Simulation summary

Calculations on a (001)-oriented surface of BaCaSb in P4/nmm, no. 129 (17.6 Å film) with HSE12s (remark: doubtful: it includes the strain energy of another functional's geometry) yield a γ_surf of 0.3 J m-2.

With rev-vdW-DF2, we obtain for the (010) surface of SrCa5S6 in C2/m (18.1 Å film) (remark: doubtful: it includes the strain energy of another functional's geometry) a γ_surf of 1.1 J m-2.

Calculations on a (110)-oriented surface of Sc4Te4Se in C2/m, no. 12 (11.3 Å film) with SG4 (remark: doubtful: it includes the strain energy of another functional's geometry) yield a γ_surf of 1.0 J m-2.

Calculations on a (100)-oriented surface of Ga4AlP4As in I-4m2, no. 119 (3.9 Å film) with HSE06 hybrid DFT yield a γ_surf of 0.6 J m-2.

Calculations on a (10-10)-oriented surface of AuRhO2 in P63/mmc, no. 194 (5.3 Å film) with r2SCAN+D3(BJ) yield a γ_surf of 1.4 J m-2.

With r2SCAN meta-GGA, we obtain for a (110)-oriented surface of La2NSeF in C2/m, no. 12 (15.1 Å film) a γ_surf of 0.9 J m-2.

Calculations on a (010)-oriented surface of Yb2OS2 in P21/c, no. 14 (6.7 Å film) with r2SCAN meta-GGA yield a γ_surf of 1.2 J m-2.

Calculations on a (010)-oriented surface of Sr2AgAl in P21/m, no. 11 (7.0 Å film) with DFT-LDA yield a γ_surf of 0.9 J m-2.